DFT results

r²SCAN gives TaCuGa2 (No. 123) a bulk modulus of 160 GPa.